Relaxed structures from a DFT study of an O vacancy near the interface of amorphous ZrO2 on amorphous SiO2

They can include metastable forms and reference structures, such as a clean host or a free molecule. Learned potentials proposed many of the starting structures, and made any amorphous part.

A periodic cell (O299Si70Zr80, charge +2), relaxed in HSE06:
449
Lattice="11 11 0 -11 11 0 0 0 24.5741" pbc="T T T"
O -3.891 14.725 0.093
Zr -3.027 7.306 0.215
Si -2.935 13.412 0.201
Si 7.988 13.463 0.163
Zr -2.942 18.4 0.172
Zr 3.282 10.736 0.28
Zr -7.711 10.5 0.437
O 0.768 8.658 0.502
O 1.235 14.295 0.549
O 1.311 3.418 0.641
O 1.052 20.013 0.598
Zr -6.681 7.408 0.923
O -9.303 11.608 0.95
O -3.91 12.288 0.916
O 7.008 12.366 0.903
Zr 4.359 7.591 0.957
O -1.715 2.927 1.065
O -1.652 13.833 1.127
Zr -0.658 4.872 1.214
O -4.768 7.765 1.203
Zr -0.361 15.683 1.191
O 6.254 8.035 1.254
O -1.958 8.754 1.309
Zr -0.203 10.301 1.275
O 1.562 11.282 1.286
O -1.937 19.789 1.401
Zr -0.116 21.611 1.393
Zr 7.284 10.139 1.479
Zr -3.665 10.175 1.464
O -2.256 16.904 1.559
O -7.012 11.987 1.75
O -2.403 6.022 1.804
O 3.401 9.283 1.937
O 9.011 11.236 1.938
O 3.953 11.871 1.919
O -7.53 9.291 2.017
O -1.919 11.17 1.99
Zr 2.241 13.149 2.109
Zr -8.78 13.214 2.135
O 0.575 5.896 2.267
O 0.647 16.951 2.321
O 3.433 6.71 2.528
O 4.176 14.357 2.519
O 3.4 17.673 2.518
O -6.858 14.428 2.558
Zr -5.335 13.011 2.71
Zr 5.662 12.961 2.736
O 0.167 1.358 2.782
O -5.106 10.837 2.918
O 5.855 10.819 2.943
O 0.155 9.078 2.962
O 0.237 12.647 3.026
O -3.613 14.043 3.042
O 7.389 14.011 3.04
O 0.238 20.218 2.975
Zr -1.738 1.936 3.12
O -1.194 4.182 3.2
O -3.475 9.074 3.208
Zr -1.709 12.938 3.159
Zr 1.659 7.672 3.313
O 7.566 9.163 3.296
O -1.151 15.175 3.271
Zr -3.077 16.036 3.265
Zr 1.686 18.745 3.327
Zr -1.691 8.177 3.362
O 1.724 14.639 3.446
Zr -1.623 19.33 3.399
O 1.479 3.44 3.533
Zr -3.213 4.973 3.465
Zr 3.719 10.489 3.557
Zr -7.152 10.562 3.645
O -5.007 16.532 3.709
Zr 4.023 5.121 3.762
O -5.119 5.432 3.776
Zr 3.877 15.991 3.75
O -8.498 11.997 3.91
O 2.551 12.05 3.977
Zr 0.361 4.995 4.411
O -0.089 7.106 4.439
O -2.774 11.583 4.387
O 8.227 11.62 4.378
Zr 0.402 16.084 4.38
O -2.611 17.705 4.383
O -2.667 6.663 4.511
O -0.038 18.209 4.455
O 2.183 5.98 4.632
O 2.705 8.807 4.553
O -8.199 8.865 4.559
O -5.844 12.655 4.578
O 5.329 12.703 4.67
O 2.201 17.063 4.695
Zr -4.173 9.981 4.9
Zr 6.714 10.096 4.874
Zr 1.17 2.002 5.116
Zr 1.137 13.045 5.056
O -0.948 2.376 5.183
O 4.714 10.164 5.244
O -1.006 13.364 5.25
O -1.84 9.071 5.261
O -6.164 10.145 5.288
O -1.74 20.141 5.323
O 3.872 3.892 5.396
O 3.857 14.883 5.43
O 6.185 8.178 5.523
O -3.337 15.461 5.513
O -3.355 4.409 5.575
O -4.806 8.104 5.577
O 4.489 6.303 5.661
O -10.694 11.18 5.718
O 0.289 11.198 5.684
O 4.452 17.295 5.749
Zr -4.441 17.236 5.808
O 1.264 3.911 5.924
O 1.245 14.929 5.871
Zr -4.508 6.172 5.96
O -0.829 5.324 6.09
Zr -1.781 11.425 6.14
Zr 9.225 11.353 6.115
O -0.811 16.378 6.066
Zr 4.152 8.391 6.243
Zr -1.227 7.337 6.26
Zr -6.844 8.373 6.264
Zr -1.176 18.373 6.277
Zr -6.538 13.211 6.433
Zr 4.454 13.174 6.429
Zr -1.864 3.62 6.715
Zr 2.76 5.163 6.694
O -3.663 10.675 6.738
O 7.312 10.676 6.724
O -8.557 12.633 6.705
O 2.421 12.643 6.703
Zr -1.893 14.68 6.657
Zr 2.754 16.177 6.727
O -2.92 6.788 7.227
O 0.436 8.073 7.176
Zr 0.882 10.11 7.212
O 8.421 12.83 7.224
O -2.613 12.884 7.236
O -2.917 17.811 7.162
O 0.473 19.074 7.212
Zr 0.888 21.11 7.27
O -8.173 9.717 7.427
O 2.815 9.702 7.419
O 3.14 7.029 7.532
O 4.893 11.532 7.627
O -6.099 11.562 7.626
O 3.169 18.031 7.615
O 5.925 13.848 7.683
O -5.068 13.883 7.656
O -1.136 10.346 7.79
O 9.858 10.337 7.817
O 3.441 3.669 8.016
O -5.891 8.73 8.011
O 5.1 8.718 7.99
O 3.432 14.676 8.041
O 0.039 3.05 8.123
O 1.258 5.512 8.136
O 0.061 14.052 8.133
O 1.247 16.528 8.137
O -5.132 5.747 8.166
O -5.144 16.766 8.172
Zr -4.213 11.978 8.319
Zr 6.783 11.957 8.317
O -2.168 4.245 8.6
Zr 1.846 13.229 8.643
O -2.151 15.274 8.567
Zr 1.848 2.248 8.659
O 0.972 11.402 8.749
O -10.042 11.434 8.773
Zr 1.65 7.423 8.879
Zr 1.654 18.423 8.927
Zr -3.175 6.037 9.131
Zr -6.962 10.344 9.076
Zr 4.014 10.338 9.075
Zr -3.183 17.044 9.072
Zr -5.858 14.995 9.35
Zr -0.149 4.63 9.389
O -1.185 6.478 9.439
Zr 5.128 14.965 9.367
Zr -0.152 15.627 9.384
O -1.192 17.493 9.429
Zr -6.11 7.356 9.467
Zr 4.905 7.356 9.457
O -7.631 12.282 9.634
O 3.377 12.273 9.646
O 0.416 8.915 9.718
O -4.909 10.447 9.705
O 6.076 10.43 9.707
O -2.558 12.095 9.731
O 8.432 12.096 9.73
O 0.417 19.932 9.73
O -7.81 8.504 9.777
O 3.187 8.482 9.75
Zr -0.858 10.759 9.795
Zr 10.125 10.766 9.818
O -4.079 7.591 9.941
O 6.932 7.587 9.94
O 3.824 5.76 10.034
O -5.004 13.203 10.133
O 3.824 16.755 10.057
O 5.995 13.19 10.159
O -4.111 4.601 10.31
O -4.092 15.608 10.286
O 1.405 3.525 10.415
O 1.407 14.53 10.424
O 1.107 6.265 10.619
O 1.099 17.265 10.634
Zr -3.007 13.871 10.708
Zr 7.992 13.87 10.71
O -1.928 9.266 10.771
O 9.06 9.263 10.776
O -1.15 3.697 11.024
O -1.152 14.686 11.014
Zr -0.562 7.667 11.078
Zr -3.935 9.365 11.126
Zr 7.049 9.352 11.134
O -6.986 14.63 11.132
O 4.014 14.613 11.145
Zr -0.583 18.668 11.081
O -0.139 0.929 11.182
O -0.113 11.923 11.154
O -5.881 8.328 11.432
O 5.107 8.316 11.439
O -7.11 10.573 11.418
O 3.878 10.558 11.432
Zr 2.622 5.065 11.59
Zr 4.21 12.642 11.568
Zr -6.804 12.66 11.552
Zr 2.615 16.047 11.598
Zr 0.258 2.6 12.066
O -2.018 6.643 12.082
Zr 0.265 13.592 12.053
O -2.008 17.638 12.109
O -3.643 10.881 12.31
O 7.363 10.872 12.302
Si -6.808 9.297 12.361
Si 4.186 9.285 12.376
O -8.621 12.889 12.513
O 2.387 12.883 12.518
O -3.096 13.397 12.579
O 7.924 13.387 12.58
O 0.387 18.9 12.747
O 0.397 7.87 12.753
O -5.531 12.578 13.025
O 5.491 12.563 13.045
O 1.006 4.34 13.149
O -3.721 8.21 13.149
O 1 15.33 13.145
O 3.5 5.888 13.156
O 7.265 8.194 13.157
O -8.039 8.678 13.202
O 2.961 8.67 13.23
Si -3.976 12.176 13.203
Si 7.049 12.164 13.208
O 3.5 16.875 13.159
Si -2.587 7.067 13.509
Si -2.584 18.073 13.529
O -5.767 9.741 13.556
O 5.234 9.733 13.566
O 0.322 1.852 13.921
O 0.316 12.838 13.907
Si -9.138 12.412 14.008
Si 1.858 12.409 14.009
O -8.975 10.846 14.163
O 2.034 10.845 14.172
Si 0.082 7.619 14.307
Si -4.827 8.665 14.302
Si 6.169 8.656 14.316
Si 0.081 18.631 14.301
O -3.264 5.888 14.373
O -3.259 16.903 14.405
O -1.354 4.175 14.483
Si 4.311 6.044 14.542
O -5.634 7.304 14.548
O -1.519 7.826 14.467
O -1.367 15.164 14.473
Si 4.341 17.031 14.525
O -1.517 18.85 14.476
Si 0.243 4.58 14.602
O 5.345 7.31 14.589
Si -8.649 9.344 14.563
Si 2.342 9.344 14.585
Si 0.23 15.579 14.594
O -3.589 11.905 14.744
O 7.487 11.872 14.733
O 0.433 6.156 14.847
O -5.937 15.626 14.786
O 5.084 15.606 14.765
O 0.419 17.158 14.819
O 0.988 8.665 15.122
O -8.211 13.157 15.077
O 2.772 13.162 15.082
O 1.01 19.654 15.12
Si -2.591 4.784 15.357
Si -2.587 15.782 15.369
O -3.963 9.375 15.469
O 7.049 9.357 15.474
O -7.575 9.315 15.771
O 3.394 9.306 15.81
O -3.774 3.815 15.929
O 3.426 6.295 15.896
Si -3.382 10.849 15.928
Si 7.657 10.822 15.93
O 3.498 17.295 15.9
O 0.718 3.877 15.974
O -3.794 14.857 15.968
O 0.715 14.891 15.969
Si 5.607 14.906 16.136
Si -5.415 14.942 16.163
O -1.844 10.939 16.447
O 4.925 13.463 16.447
O 9.185 10.869 16.495
O -6.064 13.482 16.459
O -1.888 5.479 16.638
Si -7.606 13.007 16.566
Si 3.376 13.006 16.57
O -1.83 16.433 16.639
O 0.284 1.442 17.016
O 0.27 12.472 17.019
O -7.885 11.521 17.099
O 3.071 11.523 17.108
O -4.249 11.256 17.221
O 6.764 11.261 17.192
Si 0.888 2.948 17.275
Si -7.651 9.948 17.257
Si 3.328 9.954 17.291
Si 0.88 13.976 17.281
Si 4.241 17.221 17.344
Si 4.117 6.219 17.367
O 5.09 15.832 17.379
O -5.993 15.854 17.394
O 2.484 2.92 17.549
O -5.63 7.359 17.58
O 5.191 7.396 17.644
Si -1.025 11.7 17.625
O 2.478 13.935 17.55
Si 10.009 11.657 17.654
O -6.286 9.828 18.047
O 4.706 9.88 18.057
Si -2.072 5.725 18.213
O -8.681 9.085 18.157
O 2.311 9.091 18.216
Si -2.135 16.745 18.186
O -3.534 17.473 18.278
Si -4.86 10.393 18.419
Si 6.169 10.371 18.379
O 9.136 12.81 18.418
O -1.87 12.851 18.424
O 2.993 6.485 18.511
O -3.359 6.586 18.494
O 3.144 17.51 18.493
O 0.152 3.481 18.624
O 0.143 14.513 18.629
Si 6.383 7.527 18.726
O 7.018 9.017 18.657
O -0.807 6.531 18.803
Si -4.569 7.547 18.784
O -4.002 9.066 18.779
O -0.644 10.609 18.766
O 10.431 10.638 18.844
O -0.989 17.696 18.778
O -2.291 4.331 18.987
O -2.289 15.381 19.026
Si -1.304 3.096 19.234
Si 2.577 18.865 19.201
Si 2.545 7.868 19.264
Si -1.311 14.135 19.253
O -4.992 11.329 19.709
O 6.087 11.254 19.7
O 1.211 18.47 19.887
O 1.19 7.574 20.061
Si -0.345 18.275 20.122
O -5.168 7.125 20.232
O 5.915 7.171 20.239
Si -0.372 7.27 20.155
Si -1.101 10.256 20.274
O 3.611 8.336 20.405
O -7.433 8.365 20.399
Si 10.009 10.301 20.374
O -1.151 8.651 20.45
O -2.555 10.827 20.641
O -0.965 19.703 20.559
O 8.515 10.799 20.718
O -1.259 2.841 20.852
Si -3.967 11.544 20.914
Si 7.087 11.511 20.909
O -1.297 13.859 20.864
O 7.253 13.1 21.01
O -3.785 13.123 21.097
Si -6.335 7.551 21.262
Si 4.745 7.577 21.275
O -0.044 10.916 21.309
O -0.544 17.212 21.338
O 0.036 0.059 21.391
O -0.696 6.289 21.43
Si -2.573 2.845 21.808
O 4.023 6.286 21.928
Si -2.579 13.872 21.857
O 3.902 17.277 21.915
O -3.08 4.341 22.112
O -4.625 10.936 22.249
O 6.361 10.992 22.245
O -3.085 15.355 22.236
O -5.645 8.499 22.401
O 5.408 8.534 22.423
O 5.294 15.249 22.72
Si 0.454 11.264 22.792
O 1.044 12.79 22.832
O 1.156 1.966 22.944
Si -0.116 6.156 22.913
Si -10.425 11.419 22.867
O 2.661 15.032 22.95
O -5.691 15.228 22.872
Si -0.359 17.629 22.886
O 1.004 18.563 22.883
O 2.76 4.105 23.007
O 1.114 7.235 22.965
Si 3.927 16.073 23.008
Si 4.006 5.16 23.095
O 1.7 10.148 23.101
O -9.14 10.306 23.103
Si -4.228 4.679 23.2
Si -4.893 9.685 23.193
Si 6.121 9.755 23.214
O 0.246 4.592 23.301
O -2.363 13.09 23.28
O 8.587 13.099 23.255
Si -4.216 15.652 23.36
O -1.574 18.526 23.376
O -4.084 6.238 23.522
Si 1.411 3.448 23.58
Si 1.615 8.567 23.74
Si 1.999 13.763 23.73
Si 1.65 19.733 23.719
O -4.167 17.183 23.774
O -0.231 16.404 23.943
O -3.523 9.22 23.963
O 7.481 9.374 24.013
O -0.577 10.94 23.966
O 10.54 11.085 24.032
O -7.772 8.488 24.088
O 3.191 8.565 24.098
O -1.152 6.358 24.165
O 3.115 12.773 24.362
O 4.032 5.911 24.518
O -5.73 10.232 24.49
O 5.23 10.272 24.486
O 4.036 16.766 24.471
O 7.099 14.825 24.557

A periodic cell (O299Si70Zr80, charge +1, net moment 1 μB), relaxed in HSE06:
449
Lattice="11 11 0 -11 11 0 0 0 24.5741" pbc="T T T"
Zr -3.01 7.395 0.117
O -3.996 14.67 0.09
O 7.028 14.7 0.075
Si -2.993 13.39 0.205
Si 7.988 13.389 0.203
Zr -2.993 18.37 0.168
Zr 3.265 10.772 0.28
Zr -7.769 10.48 0.426
O 0.754 8.688 0.484
O 1.204 3.353 0.597
O 1.198 14.316 0.582
O 1.043 19.942 0.656
Zr 4.308 7.609 0.931
O 7.019 12.272 0.932
Zr -6.649 7.408 0.955
O -9.37 11.573 0.982
O -3.934 12.257 0.955
O -1.71 2.836 1.1
O -1.707 13.829 1.122
Zr -0.458 4.705 1.184
O -4.801 8.004 1.237
O 6.21 8.031 1.249
Zr -0.411 15.663 1.201
Zr -0.213 10.304 1.276
O 1.552 11.289 1.323
O -1.985 8.746 1.395
O -1.979 19.734 1.414
Zr -0.15 21.567 1.415
O -2.317 5.895 1.517
Zr -3.682 10.141 1.533
Zr 7.255 10.108 1.497
O -2.305 16.868 1.553
O -7.057 11.917 1.828
O 3.375 9.276 1.935
O 3.944 11.877 1.924
O -7.536 9.255 2.013
O -1.909 11.162 2.04
O 9.002 11.177 1.993
Zr 2.232 13.157 2.121
Zr -8.781 13.165 2.16
O 0.615 16.945 2.322
O 0.614 5.883 2.351
O 3.44 6.704 2.525
O 4.175 14.347 2.533
O 3.395 17.664 2.54
O -6.877 14.401 2.569
Zr -5.353 12.991 2.727
O 0.148 1.34 2.834
Zr 5.655 12.947 2.751
O 0.192 9.086 2.972
O -5.142 10.827 2.962
O 5.824 10.8 2.962
O 0.227 12.666 3.049
O 7.371 14.011 3.005
O 0.207 20.205 3
Zr -1.755 1.919 3.149
O -3.632 14.033 3.05
Zr -3.17 4.995 3.215
Zr -1.724 12.931 3.17
O -1.223 4.155 3.253
Zr 1.656 7.647 3.305
O -3.457 9.123 3.313
O 7.536 9.148 3.326
O -1.17 15.166 3.278
Zr -3.102 16.018 3.272
Zr 1.663 18.72 3.308
Zr -1.664 8.251 3.434
Zr -1.652 19.319 3.422
O 1.454 3.441 3.509
O 1.722 14.644 3.459
Zr -7.203 10.522 3.633
Zr 3.697 10.473 3.561
O -5.097 5.45 3.679
Zr 3.888 15.996 3.742
O -5.024 16.521 3.718
Zr 4.007 5.112 3.764
O -8.503 12.002 3.945
O 2.549 12.051 3.99
Zr 0.342 5.005 4.409
O -2.686 6.637 4.354
O -2.786 11.599 4.423
O 8.196 11.615 4.406
Zr 0.392 16.073 4.386
O -2.634 17.692 4.392
O -0.087 7.125 4.493
O -0.057 18.191 4.464
O -8.223 8.837 4.553
O 2.718 8.784 4.561
O -5.778 12.686 4.623
O 2.187 5.976 4.652
O 5.346 12.699 4.689
O 2.189 17.054 4.701
Zr -4.24 10.056 4.929
Zr 6.689 10.104 4.896
Zr 1.145 2.008 5.127
Zr 1.132 13.043 5.067
O -0.976 2.355 5.21
O -1.786 9.064 5.34
O -6.233 10.177 5.311
O 4.691 10.171 5.261
O -1.013 13.367 5.272
O -1.745 20.127 5.347
O 3.859 3.886 5.399
O 3.856 14.876 5.427
O -3.393 4.4 5.492
O -4.824 8.147 5.533
O 6.167 8.179 5.541
O -3.355 15.451 5.527
O 4.484 6.295 5.671
O -10.701 11.178 5.732
O 0.285 11.202 5.708
O 4.478 17.283 5.694
Zr -4.478 6.188 5.761
Zr -4.448 17.236 5.811
O 1.254 3.909 5.917
O 1.243 14.923 5.883
O -0.849 5.315 6.096
Zr 9.217 11.351 6.136
O -0.818 16.364 6.08
Zr 4.14 8.388 6.245
Zr -1.784 11.422 6.167
Zr -1.182 7.329 6.312
Zr -6.844 8.367 6.254
Zr -1.174 18.363 6.294
Zr -6.54 13.213 6.442
Zr 4.457 13.179 6.434
Zr -1.963 3.638 6.641
Zr 2.754 5.165 6.692
O 7.307 10.666 6.749
O -8.563 12.636 6.715
O 2.42 12.639 6.717
Zr -1.912 14.679 6.667
Zr 2.759 16.171 6.71
O -3.669 10.679 6.77
O -2.953 6.753 7.141
O 0.458 8.082 7.214
Zr 0.885 10.126 7.242
O 8.408 12.83 7.234
O -2.923 17.799 7.168
O 0.478 19.07 7.219
Zr -10.109 10.107 7.276
O -2.616 12.883 7.26
O -8.172 9.709 7.426
O 2.813 9.702 7.432
O 3.162 7.022 7.561
O 4.892 11.542 7.637
O -6.1 11.567 7.639
O 3.179 18.022 7.589
O -5.073 13.889 7.677
O 5.93 13.859 7.685
O 9.862 10.34 7.833
O -1.131 10.362 7.825
O 3.438 3.677 8.027
O -5.89 8.733 8.002
O 5.097 8.734 7.999
O 3.435 14.678 8.043
O 0.064 3.026 8.149
O 1.25 5.526 8.12
O 1.261 16.521 8.133
O -5.173 5.745 8.214
O 0.064 14.048 8.155
O -5.145 16.768 8.188
Zr -4.218 11.988 8.344
Zr 6.783 11.964 8.326
O -2.173 4.246 8.558
Zr 1.855 13.239 8.65
O -2.154 15.267 8.59
Zr 1.856 2.244 8.668
O -10.018 11.413 8.791
O 0.984 11.408 8.783
Zr 1.663 7.425 8.901
Zr 1.67 18.416 8.919
Zr -3.2 6.028 9.064
Zr -6.967 10.345 9.076
Zr 4.017 10.345 9.081
Zr -3.181 17.046 9.084
Zr -0.159 4.626 9.351
O -1.2 6.494 9.381
Zr 4.907 7.362 9.449
Zr -5.862 15 9.361
Zr 5.13 14.983 9.364
Zr -0.143 15.633 9.387
O -1.18 17.504 9.396
Zr -6.097 7.354 9.452
O 0.422 8.921 9.736
O -4.911 10.444 9.711
O 6.078 10.44 9.713
O -2.554 12.103 9.75
O 8.437 12.094 9.739
O -7.612 12.287 9.652
O 3.385 12.288 9.655
O 0.429 19.923 9.736
O -7.804 8.503 9.767
O 3.191 8.494 9.766
Zr -0.85 10.768 9.827
Zr 10.137 10.773 9.826
O -4.064 7.591 9.923
O 6.936 7.604 9.926
O 3.816 5.773 10.05
O 3.797 16.779 10.067
O -4.996 13.21 10.151
O 5.997 13.199 10.163
O -4.094 4.605 10.301
O -4.096 15.618 10.3
O 1.41 3.543 10.421
O 1.413 14.541 10.444
O 1.092 6.264 10.612
O 1.091 17.257 10.621
Zr -2.992 13.887 10.707
Zr 7.994 13.877 10.704
O -1.927 9.265 10.776
O 9.075 9.271 10.785
O -1.153 3.715 11.005
O -1.142 14.71 11.031
Zr -0.578 7.652 11.058
Zr -3.936 9.355 11.121
Zr 7.059 9.361 11.125
O -6.981 14.636 11.147
Zr -0.579 18.66 11.061
O -0.128 0.946 11.184
O -0.121 11.939 11.187
O 4.022 14.635 11.159
O -5.878 8.325 11.434
O 5.117 8.325 11.432
O -7.1 10.577 11.425
O 3.884 10.571 11.433
Zr 2.621 5.067 11.597
Zr -6.789 12.663 11.565
Zr 4.211 12.659 11.567
Zr 2.622 16.066 11.603
O -2.045 17.623 12.035
Zr 0.256 2.627 12.052
O -2.025 6.636 12.072
Zr 0.27 13.613 12.073
O -3.641 10.868 12.31
O 7.363 10.876 12.306
Si -6.807 9.295 12.361
Si 4.193 9.291 12.367
O -8.616 12.901 12.511
O 2.39 12.896 12.53
O -3.072 13.391 12.574
O 7.924 13.396 12.575
O 0.388 7.86 12.734
O 0.387 18.796 12.743
O -5.507 12.577 13.039
O 5.491 12.572 13.045
O 1.021 4.349 13.147
O -3.732 8.198 13.147
O 7.27 8.193 13.131
O 3.499 5.88 13.179
O -8.061 8.689 13.177
O 2.961 8.675 13.212
Si -3.951 12.171 13.201
Si 7.049 12.173 13.201
O 0.993 15.336 13.195
O 3.497 16.904 13.171
Si -2.591 7.061 13.498
Si -2.61 18.029 13.468
O -5.775 9.733 13.569
O 5.236 9.731 13.564
O 0.312 1.88 13.909
O 0.322 12.848 13.928
Si -9.154 12.424 13.996
Si 1.862 12.414 14.018
O -9.017 10.854 14.133
O 2.036 10.848 14.172
Si 0.082 7.615 14.29
Si -4.82 8.668 14.31
Si 6.182 8.653 14.298
O -3.296 16.835 14.302
Si 0.064 18.583 14.3
O -1.348 4.172 14.438
O -3.267 5.88 14.358
O -1.541 18.771 14.438
Si 4.337 6.032 14.548
O -1.52 7.818 14.456
Si -8.697 9.351 14.529
O -1.359 15.168 14.549
Si 4.33 17.052 14.543
Si 0.246 4.579 14.596
O -5.636 7.318 14.596
O 5.375 7.296 14.557
Si 2.344 9.343 14.569
O -3.526 11.895 14.733
O 7.479 11.89 14.73
Si 0.239 15.57 14.652
O 0.438 6.156 14.841
O -5.941 15.597 14.796
O 5.082 15.629 14.763
O 0.432 17.147 14.899
O 0.991 8.661 15.103
O -8.23 13.151 15.078
O 2.781 13.154 15.096
O 0.953 19.67 15.078
Si -2.584 4.768 15.323
Si -2.629 15.795 15.359
O -3.928 9.377 15.459
O 7.062 9.362 15.453
O -7.634 9.31 15.739
O 3.404 9.305 15.789
O -3.772 3.817 15.909
O 3.52 6.317 15.937
Si -3.3 10.837 15.912
Si 7.633 10.836 15.923
O -3.794 14.816 15.948
O 3.469 17.29 15.912
O 0.701 3.883 15.979
O 0.716 14.88 16.033
Si 5.614 14.928 16.127
Si -5.414 14.892 16.163
O -1.754 10.911 16.421
O 4.96 13.475 16.424
O 9.147 10.899 16.512
O -6.087 13.441 16.463
O -1.859 5.427 16.604
Si -7.64 12.992 16.572
Si 3.423 13.007 16.568
O -1.999 16.596 16.613
O 0.245 1.462 17.028
O 0.345 12.433 17.037
O -7.962 11.508 17.097
O 3.188 11.522 17.121
Si -7.657 9.942 17.223
O -4.122 11.252 17.227
O 6.704 11.262 17.166
Si 0.862 2.962 17.29
Si 3.367 9.943 17.272
Si 0.93 13.941 17.323
Si 4.282 6.233 17.374
O -5.942 15.801 17.414
O 5.076 15.838 17.375
Si 4.174 17.195 17.374
O 2.461 2.918 17.553
O 5.489 7.297 17.564
Si -0.953 11.652 17.63
O 2.532 13.923 17.564
O -5.759 7.37 17.683
Si 9.976 11.677 17.673
O -6.229 9.882 17.882
O 4.74 9.755 18.045
Si -2.109 5.719 18.163
O -8.619 9.058 18.174
O 2.319 9.13 18.195
Si -2.04 16.752 18.209
O -3.447 6.538 18.328
Si -4.82 10.379 18.368
Si 6.161 10.373 18.378
O -1.799 12.79 18.447
O 3.217 6.591 18.534
O 9.118 12.822 18.465
O 3.047 17.443 18.512
O 0.128 3.496 18.641
O -0.881 6.583 18.719
O 7.076 9.076 18.694
O 0.216 14.438 18.695
O -0.729 17.538 18.716
O -3.289 17.58 18.697
Si -4.594 7.512 18.793
Si 6.492 7.567 18.802
O -4.022 9.026 18.769
O -0.573 10.56 18.766
O 10.4 10.626 18.831
O -2.227 15.317 18.905
O -2.314 4.353 18.989
Si 2.587 7.917 19.246
Si 2.611 18.847 19.233
Si -1.328 3.123 19.269
Si -1.269 14.092 19.264
O -4.991 11.313 19.651
O 6.05 11.29 19.679
O 1.21 7.494 19.894
O 1.256 18.586 20.015
Si -0.343 7.226 20.082
Si -0.294 18.235 20.1
O 5.825 7.261 20.242
O -5.074 7.071 20.282
Si -1.065 10.225 20.273
Si 9.946 10.227 20.336
O -7.318 8.323 20.364
O -1.073 8.626 20.448
O -1.07 19.618 20.438
O 3.537 8.436 20.469
O -2.542 10.794 20.562
O 8.471 10.773 20.696
Si -3.943 11.531 20.836
O -1.307 2.885 20.889
Si 7.055 11.51 20.901
O -1.322 13.908 20.889
O -3.768 13.113 21.008
O 7.233 13.095 21.043
O -0.576 6.184 21.309
Si -6.256 7.528 21.292
Si 4.667 7.624 21.298
O -0.067 10.943 21.334
O -0.536 17.183 21.318
O -0.014 21.912 21.387
Si -2.633 13.882 21.848
Si -2.612 2.86 21.859
O 3.946 6.304 21.896
O 3.955 17.278 21.958
O -3.154 4.333 22.229
O -4.606 10.957 22.17
O 6.324 10.96 22.222
O -3.218 15.337 22.232
O -5.59 8.504 22.419
O 5.361 8.515 22.479
O 1.005 7.54 22.763
Si 0.42 11.347 22.808
O 0.983 12.88 22.829
O 5.233 15.186 22.807
O 1.2 1.779 22.893
Si -0.376 6.633 22.852
Si -10.462 11.264 22.855
O -5.83 15.231 22.9
Si -0.412 17.561 22.884
O 2.567 4.172 22.964
O 2.604 15.081 22.967
O 0.972 18.452 22.962
Si 3.87 5.188 23.07
O -9.188 10.167 23.114
O 1.71 10.298 23.147
Si 3.903 16.078 23.061
Si -4.938 9.781 23.176
Si 6.095 9.75 23.229
Si -4.304 4.616 23.339
O -1.619 7.517 23.334
O -2.436 13.092 23.27
O 8.572 13.069 23.28
O -1.637 18.463 23.348
Si -4.336 15.62 23.378
Si 1.582 8.691 23.701
Si 1.953 13.813 23.749
Si 1.982 2.9 23.783
O -4.25 6.149 23.769
O -4.257 17.143 23.824
Si 1.634 19.622 23.781
O -0.266 5.421 23.932
O -0.33 16.322 23.926
O 7.457 9.357 24.016
O -0.591 11.017 23.996
O 10.505 10.984 24.034
O -7.781 8.424 24.124
O 3.155 8.632 24.078
O -3.619 9.4 24.058
O -5.92 10.411 24.303
O 3.064 12.813 24.378
O 3.892 5.947 24.486
O 5.215 10.289 24.498
O 3.984 16.75 24.528
